First-principles data

27R-SiC (R3m) by DFT (r2SCAN) -> mean longitudinal optical phonon energy 121 meV